With r2SCAN meta-GGA, we obtain for ordered PtIn₀.₅Ga₀.₅ (space group P2₁/m) an imaginary part of the interband dielectric function at 0.5 eV of 33, an imaginary part of the interband dielectric function at 0.75 eV of 17, an imaginary part of the interband dielectric function at 1 eV of 18, an imaginary part of the interband dielectric function at 1.25 eV of 18, an imaginary part of the interband dielectric function at 1.5 eV of 17 and an imaginary part of the interband dielectric function at 2 eV of 14.

Calculations on Mg₄RhZn₃ (space group P4/mmm) with r2SCAN meta-GGA yield an imaginary part of the interband dielectric function at 3 eV of 9.3 and an imaginary part of the interband dielectric function at 5 eV of 4.1.

Calculations on NbCoRhIn (space group F4̄3m) with r2SCAN meta-GGA yield an imaginary part of the interband dielectric function at 3 eV of 26 and an imaginary part of the interband dielectric function at 5 eV of 11.

Calculations on ScZn₂Ga (space group Cmcm) with r2SCAN meta-GGA yield an imaginary part of the interband dielectric function at 0.5 eV of 51, an imaginary part of the interband dielectric function at 0.75 eV of 49, an imaginary part of the interband dielectric function at 1 eV of 41, an imaginary part of the interband dielectric function at 1.25 eV of 36, an imaginary part of the interband dielectric function at 1.5 eV of 26 and an imaginary part of the interband dielectric function at 2 eV of 21.

With r2SCAN meta-GGA, we obtain for Hf₄Ir₂Cu₃ (space group P3̄m1) an imaginary part of the interband dielectric function at 0.5 eV of 69, an imaginary part of the interband dielectric function at 0.75 eV of 53, an imaginary part of the interband dielectric function at 1 eV of 40, an imaginary part of the interband dielectric function at 1.25 eV of 33, an imaginary part of the interband dielectric function at 1.5 eV of 29 and an imaginary part of the interband dielectric function at 2 eV of 18.

Calculations on NdIrP (space group I4₁md) with r2SCAN meta-GGA yield an imaginary part of the interband dielectric function at 3 eV of 9.4 and an imaginary part of the interband dielectric function at 5 eV of 9.2.

Calculations on Ta5VMo6 (space group Immm) with r2SCAN meta-GGA yield an imaginary part of the interband dielectric function at 0.5 eV of 51, an imaginary part of the interband dielectric function at 0.75 eV of 34, an imaginary part of the interband dielectric function at 1 eV of 28, an imaginary part of the interband dielectric function at 1.25 eV of 28, an imaginary part of the interband dielectric function at 1.5 eV of 22 and an imaginary part of the interband dielectric function at 2 eV of 18.

Calculations on YNi4Sn2 (space group I4/mcm) with r2SCAN meta-GGA yield an imaginary part of the interband dielectric function at 0.5 eV of 49, an imaginary part of the interband dielectric function at 0.75 eV of 34, an imaginary part of the interband dielectric function at 1 eV of 25, an imaginary part of the interband dielectric function at 1.25 eV of 23, an imaginary part of the interband dielectric function at 1.5 eV of 21 and an imaginary part of the interband dielectric function at 2 eV of 14.

With r2SCAN meta-GGA, we obtain for Ir₃ZnGa₂ (space group P4/mmm) an imaginary part of the interband dielectric function at 0.5 eV of 23, an imaginary part of the interband dielectric function at 0.75 eV of 15, an imaginary part of the interband dielectric function at 1 eV of 13, an imaginary part of the interband dielectric function at 1.25 eV of 13, an imaginary part of the interband dielectric function at 1.5 eV of 15 and an imaginary part of the interband dielectric function at 2 eV of 15.

With r2SCAN meta-GGA, we obtain for Yb4As3 (space group I-43d) an imaginary part of the interband dielectric function at 3 eV of 16 and an imaginary part of the interband dielectric function at 5 eV of 7.6.

Calculations on Ca2AlSi3 (space group Imm2) with r2SCAN meta-GGA yield an imaginary part of the interband dielectric function at 0.5 eV of 24, an imaginary part of the interband dielectric function at 0.75 eV of 26, an imaginary part of the interband dielectric function at 1 eV of 27, an imaginary part of the interband dielectric function at 1.25 eV of 25, an imaginary part of the interband dielectric function at 1.5 eV of 16 and an imaginary part of the interband dielectric function at 2 eV of 10.

With r2SCAN meta-GGA, we obtain for Hf₄Pd₇Ga₆ (space group Im3̄m) an imaginary part of the interband dielectric function at 3 eV of 16 and an imaginary part of the interband dielectric function at 5 eV of 11.

With r2SCAN meta-GGA, we obtain for Cr₂MnCo (space group F4̄3m) an imaginary part of the interband dielectric function at 0.5 eV of 60, an imaginary part of the interband dielectric function at 0.75 eV of 19, an imaginary part of the interband dielectric function at 1 eV of 17, an imaginary part of the interband dielectric function at 1.25 eV of 27, an imaginary part of the interband dielectric function at 1.5 eV of 24 and an imaginary part of the interband dielectric function at 2 eV of 31.

With r2SCAN meta-GGA, we obtain for CaIrPtAl2 (space group P4/nmm) an imaginary part of the interband dielectric function at 0.5 eV of 50, an imaginary part of the interband dielectric function at 0.75 eV of 42, an imaginary part of the interband dielectric function at 1 eV of 29, an imaginary part of the interband dielectric function at 1.25 eV of 22, an imaginary part of the interband dielectric function at 1.5 eV of 20 and an imaginary part of the interband dielectric function at 2 eV of 21.

Calculations on Ti4Rh5Cu (space group P4/mmm) with r2SCAN meta-GGA yield an imaginary part of the interband dielectric function at 0.5 eV of 51, an imaginary part of the interband dielectric function at 0.75 eV of 39, an imaginary part of the interband dielectric function at 1 eV of 33, an imaginary part of the interband dielectric function at 1.25 eV of 26, an imaginary part of the interband dielectric function at 1.5 eV of 22 and an imaginary part of the interband dielectric function at 2 eV of 22.

With r²SCAN+rVV10, we obtain for Ba₂NiSbN (space group P4/mmm) an imaginary part of the interband dielectric function at 3 eV of 9.7 and an imaginary part of the interband dielectric function at 5 eV of 5.8.

With r2SCAN meta-GGA, we obtain for ordered MoAs₀.₅P₁.₅ (space group Cm) an imaginary part of the interband dielectric function at 0.5 eV of 2.5, an imaginary part of the interband dielectric function at 0.75 eV of 8.0, an imaginary part of the interband dielectric function at 1 eV of 9.7, an imaginary part of the interband dielectric function at 1.25 eV of 9.9, an imaginary part of the interband dielectric function at 1.5 eV of 15 and an imaginary part of the interband dielectric function at 2 eV of 17.

Calculations on Nb₂Te (space group C2/m) with r2SCAN meta-GGA yield an imaginary part of the interband dielectric function at 3 eV of 17 and an imaginary part of the interband dielectric function at 5 eV of 11.

With r2SCAN meta-GGA, we obtain for Zr₂RuAg (space group P4/mmm) an imaginary part of the interband dielectric function at 0.5 eV of 54, an imaginary part of the interband dielectric function at 0.75 eV of 36, an imaginary part of the interband dielectric function at 1 eV of 36, an imaginary part of the interband dielectric function at 1.25 eV of 29, an imaginary part of the interband dielectric function at 1.5 eV of 23 and an imaginary part of the interband dielectric function at 2 eV of 16.

Calculations on Y₂AuAl₈ (space group P4/mmm) with r2SCAN meta-GGA yield an imaginary part of the interband dielectric function at 0.5 eV of 44, an imaginary part of the interband dielectric function at 0.75 eV of 38, an imaginary part of the interband dielectric function at 1 eV of 26, an imaginary part of the interband dielectric function at 1.25 eV of 25, an imaginary part of the interband dielectric function at 1.5 eV of 24 and an imaginary part of the interband dielectric function at 2 eV of 23.

With r2SCAN meta-GGA, we obtain for Y₂AuZn₃ (space group Fmmm) an imaginary part of the interband dielectric function at 0.5 eV of 66, an imaginary part of the interband dielectric function at 0.75 eV of 51, an imaginary part of the interband dielectric function at 1 eV of 32, an imaginary part of the interband dielectric function at 1.25 eV of 18, an imaginary part of the interband dielectric function at 1.5 eV of 16 and an imaginary part of the interband dielectric function at 2 eV of 10.

Calculations on RaAl4 (space group I4/mmm) with r2SCAN meta-GGA yield an imaginary part of the interband dielectric function at 0.5 eV of 27, an imaginary part of the interband dielectric function at 0.75 eV of 25, an imaginary part of the interband dielectric function at 1 eV of 19, an imaginary part of the interband dielectric function at 1.25 eV of 20, an imaginary part of the interband dielectric function at 1.5 eV of 23 and an imaginary part of the interband dielectric function at 2 eV of 34.

With r2SCAN meta-GGA, we obtain for Zr₂Be₂Tl (space group Cmmm) an imaginary part of the interband dielectric function at 3 eV of 14 and an imaginary part of the interband dielectric function at 5 eV of 9.5.

Calculations on Ag₂In₂Bi (space group P4/mbm) with r2SCAN meta-GGA yield an imaginary part of the interband dielectric function at 3 eV of 8.4 and an imaginary part of the interband dielectric function at 5 eV of 2.4.